{"formula": "Nb-W compound NbW6", "sg": "C2/m", "xc": "DFT-PBE", "density of states within about 0.2 eV of the Fermi level [states/eV per atom]": 0.380}
{"formula": "Ni-Al-Bi compound Ni2AlBi", "sg": "Pmn21", "case": "(100) facet, 7.9 Å film", "xc": "DFT-PBE", "density of states within about 0.2 eV of the Fermi level [states/eV per atom]": 0.546}